Calculated properties

| formula | symmetry | system | functional | theoretical band gap [eV] |
|---|---|---|---|---|
| hexagonal ZrNi₂Si(10-10) surface | P6₃/mmc | 10.2 Å film | DFT-r2SCAN | 0.00 |